Calculated properties

crystal	space group	case	theory	result
PdHfSi	P2₁/m	In-on-Si substitution (next to 4 Hf and 5 Pd), 1 of 12 replaced	r2SCAN meta-GGA	unit cell dimension a 6.611 Å; cell length b 3.917 Å; lattice constant c 11.35 Å; mean dopant–neighbour distance over the 9 closest atoms 2.745 Å; ΔV_atom/V_atom 1.750 %
Zn₄Ag₂Ba₃	C2/m	-	r2SCAN meta-GGA	unit cell dimension a 12.17 Å; cell length b 4.680 Å; lattice constant c 9.286 Å; theoretical density 5.722 g/cm^3; average nearest-neighbor distance 2.946 Å; β angle of the conventional unit cell 102.5 deg
InMoO₄	P2₁/c	-	DFT (PBEsol)	unit cell dimension a 7.535 Å; cell length b 5.199 Å; lattice constant c 7.443 Å; theoretical density 6.388 g/cm^3; average nearest-neighbor distance 1.945 Å; β angle of the conventional unit cell 101.5 deg
ordered GaAs₀.₅Sb₀.₅	I-42d	-	r2SCAN meta-GGA	unit cell dimension a 5.914 Å; lattice constant c 11.74 Å
MoTiB₄	P6/mmm	-	r2SCAN meta-GGA	unit cell dimension a 3.042 Å; lattice constant c 6.423 Å
ordered PbS₀.₄Se₀.₆	Immm	-	HSE06 hybrid DFT	unit cell dimension a 4.302 Å; cell length b 6.099 Å; lattice constant c 21.54 Å; theoretical density 7.857 g/cm^3; average nearest-neighbor distance 3.012 Å; minimum nearest-neighbour distance 2.978 Å
AlMn₂Cr	P4/mmm	-	DFT (PBEsol)	unit cell dimension a 2.813 Å; lattice constant c 5.731 Å; theoretical density 6.916 g/cm^3; average nearest-neighbor distance 2.422 Å; minimum nearest-neighbour distance 2.391 Å
YClBr₂	C2/m	-	r2SCAN+D3(BJ)	unit cell dimension a 7.131 Å; cell length b 11.96 Å; lattice constant c 6.747 Å
Fe₄LuB	P6/mmm	O-on-B substitution, 1 of 6 replaced	DFT (PBEsol)	unit cell dimension a 4.914 Å; lattice constant c 6.914 Å; mean dopant–neighbour distance over the 6 closest atoms 2.055 Å; ΔV_atom/V_atom 0.029 %
Hf₂GeSb	R3m	Pb-on-Sb substitution, 1 of 13 replaced	r2SCAN meta-GGA	unit cell dimension a 3.909 Å; lattice constant c 20.05 Å; mean dopant–neighbour distance over the 6 closest atoms 2.969 Å; ΔV_atom/V_atom 0.234 %
γ-AlTi	-	Pb-on-Al substitution, 1 of 16 replaced	r2SCAN meta-GGA	unit cell dimension a 2.828 Å; lattice constant c 4.079 Å; mean dopant–neighbour distance over the 12 closest atoms 2.926 Å; ΔV_atom/V_atom 1.586 %
Sc₅Te₄	I4/m	-	r2SCAN meta-GGA	unit cell dimension a 11.05 Å; lattice constant c 4.051 Å